{"formula": "CaSn2F6", "sg": "P21/c", "xc": "r2SCAN+rVV10", "formation enthalpy [eV/atom]": -3.00}
{"formula": "wurtzite GaN", "experimental value": "formation enthalpy = -160 kJ/mol", "xc": "r2SCAN+rVV10", "formation enthalpy [eV/atom]": -0.71}
{"formula": "RbK₂BiSe₃", "sg": "P2₁3, no. 198", "xc": "r2SCAN+rVV10", "formation enthalpy [eV/atom]": -1.14}
{"formula": "CoAl₂", "sg": "Fm3̄m, no. 225", "xc": "DFT-r2SCAN", "formation enthalpy [eV/atom]": -0.19}